Simulation summary

## NaLi2Fe(CO3)(PO4) (P2_1)
r2SCAN+U shifted to the HSE06 gap results
refractive index at 589 nm (along b): 1.59
refractive index at 589 nm (at 36° from a): 1.66
refractive index at 589 nm (at 30° from c): 1.68

## Ta2CrB6 (P6/mmm)
DFT-r2SCAN results
electrons per atom (filled shells, Ta 5d): 3.9
band centre from the Fermi level (filled shells, Ta 5d): -5.04 eV
electrons per atom (filled shells, Cr 3d): 5.0
band centre from the Fermi level (filled shells, Cr 3d): -2.72 eV
electrons per atom (filled shells, B 2p): 2.5
band centre from the Fermi level (filled shells, B 2p): -6.47 eV

## CoCr2Se4 (Fd-3m)
DFT-r2SCAN results
effective density of valence states at 300 K: 2e+19 per cm³
distance to the next valence band of its spin: 0.00 eV
distance to the valence top of the other spin: 0.20 eV

## Pt2Zn3In2 (P63/mmc)
DFT-r2SCAN results
resistivity times mean free path along worst axis: 13.4 ×10⁻¹⁶ Ω m²

## RuRh5B4 (C2/m)
DFT-r2SCAN results
elastic constant (C46): 0.2 GPa

## C4H10Al3FNO13P3 (P-1)
DFT-HSE06 results
calculated band gap: 6.77 eV

## NbGa2Al (I-4m2)
DFT-r2SCAN results
reflectance (450 nm): 55 %
reflectance (550 nm): 51 %
reflectance (633 nm): 53 %
reflectance (650 nm): 54 %

## chalcopyrite BeSnAs2 (I-42d)
DFT-r2SCAN results
mean electron effective mass: 0.33 electron masses

## GeSbP (Pm)
r2SCAN+rVV10 results
gap slope with pressure: -46.5 meV/GPa
calculated gap slope with log volume: 1.63 eV
calculated least direct gap slope with log volume: 0.21 eV
hydrostatic bulk modulus: 35.1 GPa

## ZrCoGa (P-62m)
DFT-r2SCAN results
states at the Fermi level per eV per atom of its element (Zr 4d): 0.63
states at the Fermi level per eV per atom of its element (Co 3d): 0.61
states at the Fermi level per eV per atom of its element (Ga 4s): 0.014
states at the Fermi level per eV per atom of its element (Ga 4p): 0.40

## YSc3O (P2_1/c)
DFT-r2SCAN results
mean Bader basin volume (Y): 29.0 Å³
mean Bader basin volume (Sc): 20.6 Å³
mean Bader basin volume (O): 12.8 Å³

## Li2BeF4 (R-3)
DFT-r2SCAN results
r2SCAN gap without the coupling: 8.60 eV

## Zr2CoPdCu2In2 (P-4m2)
DFT-r2SCAN results
quadrupole coupling size (Co): 2.76 MHz
highest NQR line (Co): 0.576 MHz
field gradient Vzz (Pd): -0.72 ×10²¹ V/m²
field gradient's asymmetry (Pd): 0.79
quadrupole coupling size (Pd): 11.5 MHz
highest NQR line (Pd): 3.15 MHz

## TlCrSnS4 (Pm)
r2SCAN+rVV10 shifted to the HSE06 gap results
calculated onset above band gap: 1.04 eV
onset of direct absorption at 10 per μm: 2.60 eV
direct absorption at 589 nm: 0.018 per μm
efficiency of an ideal solar cell 0.5 μm thick by direct absorption: 8.0 %

## Tl2Np3SnS8 (R3m)
r2SCAN+rVV10 results
sizes of spin moments (with spin-orbit coupling, Np): 2.75 μB

## C10H16N4O8P2 (P-1)
DFT-HSE06 results
calculated least direct gap: 2.94 eV
calculated band gap with spin-orbit coupling: 2.89 eV